Calculated properties

With r2SCAN, we obtain for Ir3 Ni1 (Imm2, orthorhombic) an average net Bader charge per Ni atom of 0.41 e and an average net Bader charge per Ir atom of -0.14 e.
With r2SCAN, we obtain for Nb1 O5 Pa1 (P222_1, orthorhombic) an average net Bader charge per Pa atom of 3.05 e, an average net Bader charge per Nb atom of 2.85 e and an average net Bader charge per O atom of -1.18 e.
Calculations on Co1 Cr1 Ga1 Ru1 (F-43m, cubic) with r2SCAN yield an average net Bader charge per Cr atom of 0.84 e, an average net Bader charge per Co atom of -0.25 e, an average net Bader charge per Ru atom of -0.90 e and an average net Bader charge per Ga atom of 0.31 e.
With r2SCAN, we obtain for Ru1 Ta2 V1 (P4/mmm, tetragonal) an average net Bader charge per Ta atom of 0.47 e, an average net Bader charge per V atom of 0.35 e and an average net Bader charge per Ru atom of -1.30 e.